{"formula": "Rb2SnZn2Te4", "sg": "C2/m", "case": "(010) surface, 8.9-Å-thick slab", "xc": "PET-MAD-S 1.6 (machine-learned potential)", "surface energy [J/m²]": 0.3}
{"formula": "HfPdCuIn", "sg": "F-43m", "case": "Mn_Pd defect, 1 in every 8 substituted", "xc": "HSE06 hybrid DFT", "density of states within about 0.4 eV of the Fermi level [states/eV per atom]": 0.293, "spin polarisation near the Fermi level [%]": -15.98, "net spin moment of the cell [μB]": 4.538, "largest spin moment on one atom [μB]": 4.327}
{"formula": "Ba4AuGa", "sg": "P4/mmm", "case": "Y_Ba defect (next to 5 Ba and 4 Ga), 1 in every 16 substituted", "xc": "DFT (PBEsol)", "substitution energy [eV]": 0.2}
{"formula": "TaNbSn", "sg": "I4mm", "case": "(100) surface, 3.5-Å-thick slab", "xc": "SevenNet-l3i5 (machine-learned potential)", "surface energy [J/m²]": 1.5}
{"formula": "TaRh4Al5", "sg": "P4/mmm", "xc": "MACE-MPA-0 (machine-learned potential)", "formation energy [eV per atom]": -0.9}
{"formula": "MnFe2Pt8", "sg": "C2/m", "xc": "DFT (PBEsol)", "net magnetic moment [μB per atom]": 1.1}
{"formula": "Ga3NPSb", "sg": "Imm2", "xc": "HSE06 hybrid DFT", "theoretical band gap [eV]": 0.0}
{"formula": "MgV2O6 (magnesium metavanadate)", "sg": "C2/c", "case": "(001) surface, 8.1-Å-thick slab", "xc": "HSE06 hybrid DFT", "theoretical smallest direct gap [eV]": 4.562}
{"formula": "Cs2ScAgF6", "sg": "Fm-3m", "xc": "DFT (PBEsol)", "formation energy [eV per atom]": -2.9}
{"formula": "RbNaSe", "sg": "P4/nmm", "xc": "r2SCAN meta-GGA", "formation energy [eV per atom]": -1.3}
{"formula": "CuZn2Al", "sg": "Pmmn", "case": "(100) surface, 6.4 Å film", "xc": "HISS", "theoretical band gap [eV]": 0.0}
{"formula": "La8PtAu2", "case": "(110) film, about 10 Å thick (on the ordered crystal's own axes), with Lu for the outermost La", "xc": "r2SCAN meta-GGA", "density of states within about 0.2 eV of the Fermi level [states/eV per atom]": 1.167}